DFT results

When SrNi4Sn12 in No. 204 is calculated with r2SCAN (remark: metallic, and in good metals electrons carry most of the heat), the bulk over shear modulus is 3.09, the longitudinal sound speed is 3.80 km/s, the transverse sound speed is 1.81 km/s, the mean sound speed is 2.03 km/s, the Debye temperature is 213 K and the minimum lattice thermal conductivity is 0.51 W/(m K). When CaAu2Zn2Ga in P-3m1 is calculated with r2SCAN (remark: metallic, and in good metals electrons carry most of the heat), the bulk over shear modulus is 3.76, the longitudinal sound speed is 3.23 km/s, the transverse sound speed is 1.43 km/s, the mean sound speed is 1.62 km/s, the Debye temperature is 180 K and the minimum lattice thermal conductivity is 0.47 W/(m K). We ran r2SCAN on Ti2NbGe2 in P4/mbm (remark: metallic, and in good metals electrons carry most of the heat) and found that its bulk over shear modulus is 1.69, its longitudinal sound speed is 6.38 km/s, its transverse sound speed is 3.67 km/s, its mean sound speed is 4.08 km/s, its Debye temperature is 480 K and its minimum lattice thermal conductivity is 1.2 W/(m K). When Ti5Mn4 in No. 164 is calculated with r2SCAN (remark: metallic, and in good metals electrons carry most of the heat), the bulk over shear modulus is 1.47, the longitudinal sound speed is 5.11 km/s, the transverse sound speed is 3.05 km/s, the mean sound speed is 3.38 km/s, the Debye temperature is 410 K and the minimum lattice thermal conductivity is 1.0 W/(m K). When CoNi7Si8 in P-1 is calculated with r2SCAN (remark: metallic, and in good metals electrons carry most of the heat), the bulk over shear modulus is 2.01, the longitudinal sound speed is 7.12 km/s, the transverse sound speed is 3.90 km/s, the mean sound speed is 4.35 km/s, the Debye temperature is 568 K and the minimum lattice thermal conductivity is 1.6 W/(m K). We ran r2SCAN on K5U2O4F9 in No. 15 and found that its bulk over shear modulus is 2.28, its longitudinal sound speed is 3.62 km/s, its transverse sound speed is 1.91 km/s, its mean sound speed is 2.13 km/s, its Debye temperature is 247 K and its minimum lattice thermal conductivity is 0.63 W/(m K). When Cs2Pt3USe6 in No. 69 is calculated with r2SCAN+rVV10, the bulk over shear modulus is 2.12, the longitudinal sound speed is 2.48 km/s, the transverse sound speed is 1.33 km/s, the mean sound speed is 1.49 km/s, the Debye temperature is 145 K and the minimum lattice thermal conductivity is 0.31 W/(m K). We ran r2SCAN on Sc8CuAg2 in No. 12 (remark: metallic, and in good metals electrons carry most of the heat) and found that its bulk over shear modulus is 1.99, its longitudinal sound speed is 5.17 km/s, its transverse sound speed is 2.84 km/s, its mean sound speed is 3.16 km/s, its Debye temperature is 338 K and its minimum lattice thermal conductivity is 0.78 W/(m K). We ran r2SCAN on Hf2ZnAl3 in No. 194 (remark: metallic, and in good metals electrons carry most of the heat) and found that its bulk over shear modulus is 1.27, its longitudinal sound speed is 5.60 km/s, its transverse sound speed is 3.47 km/s, its mean sound speed is 3.83 km/s, its Debye temperature is 445 K and its minimum lattice thermal conductivity is 1.1 W/(m K). When FeNiRhPd in No. 47 is calculated with r2SCAN (remark: metallic, and in good metals electrons carry most of the heat), the bulk over shear modulus is 2.34, the longitudinal sound speed is 5.59 km/s, the transverse sound speed is 2.92 km/s, the mean sound speed is 3.27 km/s, the Debye temperature is 413 K and the minimum lattice thermal conductivity is 1.1 W/(m K). We ran r2SCAN on Sc3CoRuGa4 in No. 174 (remark: metallic, and in good metals electrons carry most of the heat) and found that its bulk over shear modulus is 1.84, its longitudinal sound speed is 5.50 km/s, its transverse sound speed is 3.09 km/s, its mean sound speed is 3.44 km/s, its Debye temperature is 403 K and its minimum lattice thermal conductivity is 1.0 W/(m K). When YRhPt4 in No. 65 is calculated with r2SCAN (remark: metallic, and in good metals electrons carry most of the heat), the bulk over shear modulus is 2.41, the longitudinal sound speed is 4.59 km/s, the transverse sound speed is 2.37 km/s, the mean sound speed is 2.66 km/s, the Debye temperature is 303 K and the minimum lattice thermal conductivity is 0.76 W/(m K).